DFT results

rev-vdW-DF2 predicts that solid Mn(C13H19)(CO)2 (C13H19 has SMILES C=CCCc1c(C)c(C)c(C)[c-]1C) (molecular crystal, space group P21/c, Z = 4 in the primitive cell, hypothetical structure based on the Re analogue) (remark: this method missed its lab check on differences between like compounds; this functional's sublimation energies depend on the pseudopotentials) has an energy of sublimation in the static-lattice approximation of 110.8 kJ mol⁻¹, a molar enthalpy of sublimation at T = 298 K, taken as the electronic sublimation energy minus 2RT of 105.8 kJ mol⁻¹, an energy required to separate the crystal into isolated molecules frozen at their crystal geometry of 113.0 kJ mol⁻¹ and an energy change upon gas-phase geometry optimization of a molecule extracted from the crystal of -2.3 kJ mol⁻¹.

PBE0-D4//rev-vdW-DF2 predicts that solid Os(cod)(C7H7F) (C7H7F has SMILES Cc1ccc(F)cc1) (ordered model of a disordered molecular solid, space group P21/c, 4 formula units in the primitive cell, assumed isostructural with the ruthenium analog) (remark: the same calculation in rev-vdW-DF2 missed its lab check on differences between like compounds) has an energy of sublimation in the static-lattice approximation of 99.5 kJ mol⁻¹, a sublimation enthalpy ΔH_sub at 298 K of 94.2 kJ mol⁻¹ and a dispersion component (D4) of the static energy of sublimation of 109.0 kJ mol⁻¹.